{"compound": "Ba2RuNbO6", "space_group": "Fm-3m, No. 225", "method": "SevenNet-l3i5 (machine-learned potential)", "formation energy [eV/atom]": -2.34}
{"compound": "Al8Se7S", "space_group": "Pm", "method": "r2SCAN+D3(BJ)", "Al-site bond length averaged over the 4 nearest neighbours [Å]": 2.461}